Zr2NbCo2 (Immm)
functional: HSE06
volume: 17 Å³ per atom

RuAl7 (Pmmm)
functional: LDA
volume: 15 Å³ per atom

NaZnP (P-6m2)
functional: PET-OMAD-S (machine-learned potential)
volume: 20 Å³ per atom

Rh4Fe (I4/m)
functional: HSE06
remark: not the ground state
volume: 14 Å³ per atom